Simulation summary

Calculations on the recoil ejection of HfF from the surface of fluorinated monoclinic HfO2(001), with 7.6 bridging F per nm², then modified (O replaced by 2 F: 5.7 per nm²) (kick along the outward normal to the group HfF as a whole, which has 2 Hf-O and 5 Hf-F bonds to the surface and whose Hf lies 1.61 Å below the highest atom, 1.06 nm² cell at 0 K, one trajectory after a recoil of 7.658 eV, the departing fragment being the kicked atoms with any ligands that hung on them, less any that have broken away) with r2SCAN molecular dynamics (remark: may be off, as the trajectory didn't conserve energy well) yield a normal-component kinetic energy of the leaving fragment at 20.04 fs of 6.46 eV, a normal-component kinetic energy of the leaving fragment at 41.04 fs of 4.83 eV, a normal-component kinetic energy of the leaving fragment at 65.04 fs of 3.48 eV, a normal-component kinetic energy of the leaving fragment at 98.04 fs of 2.04 eV, a normal-component kinetic energy of the leaving fragment at 137.04 fs of 1.11 eV and a normal-component kinetic energy of the leaving fragment at 188.04 fs of 0.87 eV.